Calculated properties

[DFT-r2SCAN] beta-MoGe2 in I4/mmm, Cd-for-Mo substitution (Cd_Mo), 1 of 9 replaced: density of states within about 0.4 eV of the Fermi level = 0.252 states/eV per atom
[r²SCAN+SOC] tetragonal Zr4RuRh in P4/mmm, (101) surface plane, 12.5 Å thick layer: calculated band gap = 0.00 eV
[DFT-r2SCAN] monoclinic TaNbO5 in P21/m, (010) surface plane, 9.6 Å thick layer: mean distance to the nearest neighbour = 1.877 Å, distance between the film's outermost nuclei = 8.620 Å, shortest distance between two atoms = 1.777 Å
[HSE12s] trigonal LaScNi2Ga2 in P-3m1, (10-10) surface plane, 14.7 Å thick layer (remark: doubtful: the cells may differ in a second way, such as a distortion that only some of them made, so their differences needn't come from the stated change): work function = 3.48 eV